Simulation summary

Task: estimate the rVV10 result for Mn substituting for Cu (MnCu) in orthorhombic CuGeO3 (1 in 6) (remark: not the ground state).
Answer: net spin moment of the cell 8 μB and largest spin moment on one atom 3.312 μB